cubic Ta-Cr-Fe compound Ta2CrFe in Fm-3m, cubic, Ni_Fe, 1 in every 8 substituted / r2SCAN meta-GGA (remark: doubtful) / substitution energy E_sub 0.01 eV
hexagonal Y-Zr compound YZr11 in P6/mmm, hexagonal, Hf_Y, 1 in every 4 substituted / DFT (PBEsol) / substitution energy E_sub 0.00 eV
rhombohedral indium selenide (In3Se4) in R-3m, rhombohedral, Co_In (3-fold site), 1 in every 12 substituted / DFT-LDA (remark: doubtful: it includes the strain energy of another functional's geometry) / substitution energy E_sub 2.08 eV
BaHOI in Pnma, Ca substituting for Ba, 1 in 8 / DFT (PBEsol) / substitution energy E_sub 0.31 eV
In2PAs in P4/mmm, Se substituting for As, 1 in 8 / r2SCAN meta-GGA / substitution energy E_sub -1.23 eV
rocksaline MgMoN2, Ru_Mg, 1 in every 8 substituted / r2SCAN+rVV10 / substitution energy E_sub 4.96 eV
monoclinic nickel vanadium selenide (NiV2Se6) in C2/m, monoclinic, Hf_V, 1 in every 6 substituted / MS-B86bl (remark: doubtful: it includes the strain energy of another functional's geometry) / substitution energy E_sub -1.28 eV
Ba3ZrRu2O9 in P63/mmc, Ag substituting for Ru, 1 in 4 / HSE06 hybrid DFT / substitution energy E_sub 4.26 eV